DFT results

alpha-quartz silica (P3₂21, trigonal), F incorporated on the O sublattice next to F incorporated on the O sublattice, charge +1, spin 1/2, about C1 symmetry, nucleus: O with 2 Si at 1.60 to 1.63 Å, 1.6 Å from the atom with the most spin; r²SCAN on HSE06 geometries (remark: this charge is never the stable one; in a test radical the isotropic part was over 25% off the all-electron value); isotropic ¹⁷O hyperfine coupling a: -50.0 MHz; axial ¹⁷O hyperfine coupling b (A∥ = a + 2b): -5.06 MHz
sapphire (alumina), O self-interstitial next to an O self-interstitial, charge +1, spin 1/2, about C1 symmetry, nucleus: O with 4 Al at 1.84 to 2.05 Å, 2.25 Å from the atom with the most spin; r²SCAN on HSE06 geometries (remark: in a test radical the isotropic part was over 25% off the all-electron value); isotropic ¹⁷O hyperfine coupling a: -29.0 MHz; axial ¹⁷O hyperfine coupling b (A∥ = a + 2b): -18.7 MHz
hafnium oxide (Pca2₁, orthorhombic), O monovacancy, charge +1, spin 1/2, on the O site with 3 Hf at a mean 2.10 Å, about C1 symmetry, nucleus: O with 3 Hf at 2.01 to 2.19 Å, 3.73 Å from the atom with the most spin; DD-PBE0 on HSE06 geometries (remark: the electron may be partly the host's own); isotropic ¹⁷O hyperfine coupling a: -8.22 MHz; axial ¹⁷O hyperfine coupling b (A∥ = a + 2b): -2.24 MHz; quadrupole coupling eQVzz/h of ¹⁷O: 1.81 MHz; net spin on the atom (in its Voronoi cell): 0.038 electrons